Computed values

Crystal & Symmetry & System & Functional & Result \\
\hline
In$_{3}$Ga$_{5}$P$_{8}$ & Cm, No. 8 & neutral In antisite on the Ga site (InGa) (site 5 of 5), calculated in a cell of 48 atoms & DFT (r2SCAN) & average outward breathing displacement of the defect's nearest neighbours 0.142 Å; maximum host-atom displacement Δr$_{max}$ 0.160 Å \\
Ti$_{5}$Al$_{2}$N$_{3}$ & R-3m, No. 166 & neutral Al antisite on the Ti site (AlTi) (site 2 of 3), calculated in a cell of 40 atoms & DFT (r2SCAN) & average outward breathing displacement of the defect's nearest neighbours -0.039 Å; maximum host-atom displacement Δr$_{max}$ 0.039 Å \\
Ca$_{3}$Mg$_{7}$Ag$_{4}$ & C2/m, No. 12 & neutral missing Mg atom (VMg) (site 3 of 4), calculated in a cell of 42 atoms & DFT (r2SCAN) & average outward breathing displacement of the defect's nearest neighbours -0.009 Å; maximum host-atom displacement Δr$_{max}$ 0.222 Å \\
Pt$_{5}$Se$_{9}$Te & P3m1, No. 156 & neutral missing Se atom (VSe) (site 3 of 9), calculated in a cell of 45 atoms & r2SCAN+D3(BJ) & average outward breathing displacement of the defect's nearest neighbours 0.032 Å; maximum host-atom displacement Δr$_{max}$ 0.072 Å \\
TiNbNi & Ima2, No. 46 & neutral missing Nb atom (VNb), calculated in a cell of 24 atoms & DFT (r2SCAN) & average outward breathing displacement of the defect's nearest neighbours -0.089 Å; maximum host-atom displacement Δr$_{max}$ 1.243 Å \\
Ti$_{5}$NbIr$_{6}$ & Immm, No. 71 & neutral missing Ti atom (VTi) (next to 8 Ir, 2 Nb and 2 Ti), calculated in a cell of 24 atoms & DFT (r2SCAN) & average outward breathing displacement of the defect's nearest neighbours -0.038 Å; maximum host-atom displacement Δr$_{max}$ 0.365 Å \\
Nb4ZnSi & P4/mcc & neutral Si vacancy, 24-atom cell & DFT (r2SCAN) & average outward breathing displacement of the defect's nearest neighbours -0.076 Å; maximum host-atom displacement Δr$_{max}$ 0.105 Å \\
Pb$_{6}$S$_{2}$SeTe$_{3}$ & C2/m, No. 12 & neutral missing S atom (VS), calculated in a cell of 36 atoms & DFT (r2SCAN) & average outward breathing displacement of the defect's nearest neighbours -0.018 Å; maximum host-atom displacement Δr$_{max}$ 0.252 Å \\
TiMoSiC$_{3}$ & P3m1, No. 156 & neutral missing C atom (VC) (site 2 of 6), calculated in a cell of 48 atoms & DFT (r2SCAN) & average outward breathing displacement of the defect's nearest neighbours -0.166 Å; maximum host-atom displacement Δr$_{max}$ 0.200 Å \\
Hg3Zn3Se2Te4 & Pmm2 & neutral Se vacancy (next to 4 Zn), 24-atom cell & DFT (r2SCAN) & average outward breathing displacement of the defect's nearest neighbours -0.302 Å; maximum host-atom displacement Δr$_{max}$ 1.501 Å \\
TiRu$_{6}$Al$_{5}$ & I4/mmm, No. 139 & neutral missing Al atom (VAl) (site 1 of 3), calculated in a cell of 24 atoms & DFT (r2SCAN) & average outward breathing displacement of the defect's nearest neighbours -0.050 Å; maximum host-atom displacement Δr$_{max}$ 0.075 Å \\
BaPtZn$_{3}$ & I4mm, No. 107 & neutral missing Zn atom (VZn) (4-fold site), calculated in a cell of 25 atoms & DFT (r2SCAN) & average outward breathing displacement of the defect's nearest neighbours 0.120 Å; maximum host-atom displacement Δr$_{max}$ 0.286 Å \\
SrLaAuSTe$_{2}$ & Cmcm, No. 63 & neutral missing Au atom (VAu), calculated in a cell of 36 atoms & DFT (r2SCAN) & average outward breathing displacement of the defect's nearest neighbours 0.034 Å; maximum host-atom displacement Δr$_{max}$ 0.124 Å \\
Fe$_{5}$Co$_{5}$PtNi & Imm2, No. 44 & neutral Ni antisite on the Co site (NiCo) (site 3 of 5), calculated in a cell of 24 atoms & DFT (r2SCAN) & average outward breathing displacement of the defect's nearest neighbours 0.016 Å; maximum host-atom displacement Δr$_{max}$ 0.020 Å \\
Ti$_{5}$NbC$_{2}$N$_{4}$ & P3m1, No. 156 & neutral missing C atom (VC) (site 2 of 2), calculated in a cell of 48 atoms & DFT (r2SCAN) & average outward breathing displacement of the defect's nearest neighbours 0.079 Å \\
Sb2SeTe2 & P-1 & neutral Sb vacancy (next to 1 Se and 5 Te), 30-atom cell & r2SCAN+D3(BJ) & average outward breathing displacement of the defect's nearest neighbours -0.023 Å; maximum host-atom displacement Δr$_{max}$ 0.222 Å \\
SrRhGeSi$_{2}$ & I4mm, No. 107 & neutral missing Ge atom (VGe), calculated in a cell of 25 atoms & DFT (r2SCAN) & average outward breathing displacement of the defect's nearest neighbours 0.257 Å; maximum host-atom displacement Δr$_{max}$ 0.315 Å \\
Nb$_{6}$Mo$_{5}$Rh & C2/m, No. 12 & neutral Rh antisite on the Mo site (RhMo) (site 2 of 3), calculated in a cell of 24 atoms & DFT (r2SCAN) & average outward breathing displacement of the defect's nearest neighbours 0.019 Å; maximum host-atom displacement Δr$_{max}$ 0.028 Å \\
InGa$_{2}$P$_{3}$ & P2, No. 3 & neutral missing Ga atom (VGa) (site 3 of 3), calculated in a cell of 24 atoms & DFT (r2SCAN) & average outward breathing displacement of the defect's nearest neighbours 0.022 Å; maximum host-atom displacement Δr$_{max}$ 0.111 Å \\
CoPtPdNi & I-4m2, No. 119 & neutral Ni antisite on the Pt site (NiPt), calculated in a cell of 32 atoms & DFT (PBEsol) & average outward breathing displacement of the defect's nearest neighbours -0.042 Å; maximum host-atom displacement Δr$_{max}$ 0.051 Å \\
SnSiGe$_{2}$ & Pmc2$_{1}$, No. 26 & neutral Si antisite on the Ge site (SiGe) (site 2 of 2), calculated in a cell of 32 atoms & DFT (r2SCAN) & average outward breathing displacement of the defect's nearest neighbours -0.035 Å; maximum host-atom displacement Δr$_{max}$ 0.036 Å \\
Sr$_{4}$SbBr$_{5}$ & C2/m, No. 12 & neutral missing Sr atom (VSr) (next to 4 Br and 2 Sb), calculated in a cell of 30 atoms & hybrid DFT (HSE06) & average outward breathing displacement of the defect's nearest neighbours 0.009 Å; maximum host-atom displacement Δr$_{max}$ 1.000 Å \\
Ga$_{2}$Al$_{2}$PAs$_{3}$ & Fmm2, No. 42 & neutral missing Al atom (VAl), calculated in a cell of 40 atoms & DFT (r2SCAN) & average outward breathing displacement of the defect's nearest neighbours -0.169 Å; maximum host-atom displacement Δr$_{max}$ 0.248 Å \\
MgGaSnN3 & Cc, #9 & neutral Ga(Sn), 36-atom host supercell & DFT (r2SCAN) & average outward breathing displacement of the defect's nearest neighbours -0.091 Å; maximum host-atom displacement Δr$_{max}$ 0.113 Å \\